DFT results

Sr2OTe [P4/nmm] (at 2 GPa) was studied in DFT-HSE06, where its computed band gap equals 2.75 eV.
NbPt3 [Pm-3m] (on the lattice of NbIr3) was studied in DFT-HSE06, where its elastic constant C44 equals 104.0 GPa, its Poisson's ratio (Hill average) equals 0.379, its longitudinal speed of sound in a polycrystal equals 5.083 km/s, its transverse speed of sound in a polycrystal equals 2.242 km/s and its elastic Debye temperature equals 308.3 K.
Cd₃Mg₄SSe₆ [Cm] was studied in PET-MAD-S 1.6 (machine-learned potential) (remark: without LO-TO splitting), where its highest zone-center phonon frequency equals 327 cm⁻¹.
Within DFT (LDA), γ′-TiCo₃ (-1.5% uniaxial strain along [111]) is found to have a density of states within about 0.2 eV of the Fermi level of 1.406 states/eV per atom, a mean Fermi velocity of 2.337 10⁵ m/s and a largest spin moment on one atom of 0.000 μB.